Calculated properties

When the reaction C6H6* → cyclo[CCHCHCHCHCH]* + H* on Mo(110) is calculated with rev-vdW-DF2, the dTS(C-H), breaking bond is 1.68 Å, the magnitude of the imaginary frequency at the transition state in the rigid-slab approximation is 1071 cm^-1, the Q_ads^TS (Bader, net) is -1.14 e and the zero-point energy contribution to the forward activation barrier is -0.17 eV.
We ran r2SCAN on HSE06 geometries on the Au-F pair (Au_Si–F_i) in silicon-I (charge -1, spin 1/2, about Cs symmetry, nucleus: Si with 3 Si at 2.32 to 2.36 Å and 1 Au at 2.43 Å, with the most spin) (remark: sensitive to the k-mesh) and found that its spin density integrated over the atom's Voronoi cell is 0.251 electrons.